Calculated properties

Calculations on O at the Σ5 (001) twist grain boundary in fcc Al (interstitial, 1.25 solute atoms per nm²) with r²SCAN (remark: the solute changed the boundary's structure) yield a shortest O-Al distance of 1.88 Å and an expansion normal to the boundary, relative to the clean one of 0.04 Å. With r²SCAN, we obtain for the Si-O pair (Si on Al's site and interstitial O) in RuAl (Pm-3m) (CsCl type structure, 108-site supercell, 3.36 Å apart, sharing no host neighbours, O beside 2 Al) a shortest O-Al distance of 1.80 Å. With r²SCAN, we obtain for interstitial O paired with Ru substituting for Cu in copper dialuminide (CuAl₂) (I4/mcm) (θ phase structure, 96-site supercell, 3.19 Å apart, sharing 2 host neighbours, O beside 4 Al) a shortest O-Al distance of 1.90 Å.